Simulation summary

SnGe5 [P21/m], Si substituting for Sn, 1 in 8
functional: GGA-PBEsol
energy of substitution: -0.1 eV